Computed values

compound	system	method	remark	adsorption energy (negative if bound) [eV]
AlMe2Cl adsorbed on α-quartz SiO2(10-10) with 7.6 vicinal silanols per nm²	non-dissociative adsorption, θ = 0.76 nm⁻²	rev-vdW-DF2//r2SCAN+rVV10	the same calculation in r2SCAN+rVV10 missed its lab check; counts from the monomer, though the vapour can be largely dimers	-1.23
MgCp2 adsorbed on Si(110), with one H on each top Si atom	non-dissociative adsorption, θ = 0.80 nm⁻²	rev-vdW-DF2//r2SCAN+rVV10	not checked against measurements	-0.39
Sn(NMe2)4 adsorbed on fluorinated monoclinic HfO2(001), with 7.6 bridging F per nm²	coverage 0.95 per nm², intact	ωB97M-V//r2SCAN+rVV10	not checked against measurements; one of several forms of this termination; the surface is metastable, as it has a lower form	-3.18